MoS4Sn [P2/m]
functional: MS2
remark: doubtful: it includes the strain energy of another functional's geometry
ΔE_f: -0.43 eV/atom